{"formula": "EuSnN2", "sg": "P3m1", "case": "-3% biaxial strain in the (10-10) plane", "xc": "PBE", "net magnetization [μB per atom]": 1.6}